First-principles data

- monoclinic La3Y3Ir2 in P21/m: r2SCAN meta-GGA net magnetic moment 0.13 μB per atom
- NaF in Cmme: r2SCAN, on the structure from r2SCAN+rVV10 electronic permittivity in r2SCAN 1.71 [experiment: NaF (Fm-3m): electronic permittivity 1.7 (from n squared)]
- LiNO3·H2O in Imm2, wavelength: 532: crystal optics for second-harmonic generation (r2SCAN's bands, shifted to HSE06's gap) birefringence at 532 nm 0.208, shortest phase-matched harmonic 251 nm
- hexagonal SrPtCd in P-62m, wavelength: 633, thickness: 10: r2SCAN, for the best-conducting or the mean polarisation energy of the lowest plasmon for the best-conducting or the mean polarisation 11.03 eV
- cubic Dy3S4 in I-43d: r2SCAN meta-GGA volume 20.3 Å³ per atom
- tetragonal Hg6In5 in P4/mmm: DFT (PBEsol) logarithmic mean energy of the phonons that couple 2.4 meV, London penetration depth without defects 52 nm, coherence length without defects 67 nm, spread of the superconducting gap over the Fermi surface 14 %, product of λ and the phonons' mean square energy 45 meV²
- RhIrBiSb in P3m1: DFT (PBEsol) net magnetic moment 0.00 μB per atom
- Sn2SbTe2 in I4/mmm: r2SCAN meta-GGA volume 31.6 Å³ per atom
- Sr2PbWO6 in P21/c: r2SCAN meta-GGA mean electron effective mass 0.60 electron masses
- rhombohedral magnesium carbonate in R32: HSE06 hybrid DFT calculated band gap 7.01 eV
- tetragonal Zr3Ir in I-42m: r2SCAN+rVV10 highest plasma frequency 2.26 eV, ratio of the highest to the middle plasma frequency 1.2
- rhombohedral CsScTe2 in R-3m: r2SCAN+rVV10 formation energy -1.48 eV per atom
- orthorhombic RbBaP in Pnma: r2SCAN+rVV10, with polar phonons by Feynman's polaron mass of the electrons' large polaron 0.338 mₑ
- cubic Zr3AsSe3 in Pm-3m: r2SCAN meta-GGA net magnetic moment 0.00 μB per atom
- tetragonal Cs2Ti3O7 in P-421m: r2SCAN+rVV10 net magnetic moment 0.00 μB per atom
- cubic Ra2SmTaO6 in Fm-3m: r2SCAN meta-GGA formation energy -3.36 eV per atom
- BaMg3Te in P-6m2: DFT (PBEsol) formation energy -0.36 eV per atom
- rhombohedral Sr2BN2Br in R-3m: optB86b-vdW volume 21.4 Å³ per atom
- rhombohedral YCd2SbO6 in R3: a calculation of effective masses (r2SCAN on HSE06's structure, without spin-orbit coupling) mean hole mass 5.10 mₑ, density-of-states mass of the electrons 0.30 mₑ, electron mass in the lightest direction 0.30 mₑ, electron mass in the heaviest direction 0.31 mₑ, electrons' distance to the next band at their edge 3.74 eV, density-of-states mass of the holes 13.71 mₑ
- trigonal SnAsBr in P3m1: HSE06 hybrid DFT calculated least direct gap 1.87 eV
- Co2FeAl in Fm-3m: r2SCAN meta-GGA volume 11.3 Å³ per atom
- rhombohedral GaBP2 in R3m: r2SCAN meta-GGA density 3.73 g/cm³, energy above competing phases 275 meV/atom, cohesive energy 4.18 eV/atom
- tetragonal TiPd3 in I4/mmm: r2SCAN meta-GGA density 10.27 g/cm³, energy above competing phases 42 meV/atom, cohesive energy 4.86 eV/atom, states at Fermi level 0.44 per eV per atom
- orthorhombic Mg4HgIn in Amm2: DFT (PBEsol) phonon-limited resistivity at 300 K along the best direction 7.33 μΩ cm, ratio of the highest to the lowest resistivity by direction 1.20, phonon-limited resistivity at 77 K by Ziman's formula 1.56 μΩ cm, rise of the phonon-limited resistivity with temperature at 300 K 0.35 % per K, Drude lifetime of the electrons at 300 K 10.3 fs, plasma energy in PBEsol 7.75 eV